polar Pca2₁ phase of Hf0.5Zr0.5O2 with 6.25 cat.% Ge and 6.25 cat.% Ce, zero external stress, single Hf14Zr14Ge2Ce2O64 SQS cell, concerted ferroelectric switching via tetragonal geometry
functional: LDA
remark: the same calculation in r2SCAN+rVV10 missed its lab check; probably an upper bound; real films switch at far lower fields
intrinsic coercive field from the path's steepest slope (forward): 10.9 MV/cm
intrinsic coercive field from the path's steepest slope (backward): 13.6 MV/cm

one H2O molecule on free-standing monolayer h-BN with a triangular 16-atom hole (ten B and six N) whose 12 rim atoms are replaced by O, the relaxed defect's two sides differ, and one is called the upper, in its well within the opening
functional: r2SCAN+rVV10
computed gap between the filled and empty levels at Γ (in a periodic sheet of 112 atoms): 5.11 eV

gas-phase ligand exchange Rh(EtCp)(CO)2 + AlCl3 → RhCl(CO)2 + Al(EtCp)Cl2
functional: ωB97X-D3(BJ)
transition-state entropy at 298 K and 1 bar (relative to the separated reactants, singlet path, step 1 of 2): -186.4 J/(mol K)
zero-point contribution to the transition-state enthalpy (relative to the separated reactants, singlet path, step 1 of 2): -0.1 kJ/mol

α-cristobalite SiO2(101) with a single-silanol density of 4.9 nm⁻², reaction Ga-O-H* + SiH(NMe2)3 → Ga-O-SiH(NMe2)2* + HNMe2 (next cycle's ligand exchange; following O-H* + GaMe3 → O-GaMe2* + CH4 and then O-GaMe2* + H2O → O-GaMe(OH)* + CH4 and then O-GaMe(OH)* + H2O → O-Ga(OH)2* + CH4; the grafted Ga is bonded to one O and one OH of the surface), calculated in a cell of 1.63 square nanometers
functional: r2SCAN+rVV10
remark: this method missed its lab check on barriers; a barrierless path may exist; a higher saddle may lie on the way; a lower path may exist; the starting surface has a lower form
activation barrier (from the adsorbed state): 0.86 eV
transition-state energy (relative to the separated reactants): -0.44 eV